{"compound": "W (tungsten)", "space_group": "Im-3m, No. 229", "system": "random substitution of tungsten by aluminum, c = 3.0/100 per lattice site, no phonons, direction-averaged", "method": "r2SCAN + Kubo-Greenwood on PBEsol geometries", "remark": "not checked against measurements; spin-orbit coupling, which is left out, would probably raise it", "residual resistivity ρ0 [micro-ohm cm]": 24.4, "ratio of residual resistivity ρ0 to defect content [μΩ cm per % of sites]": 8.1}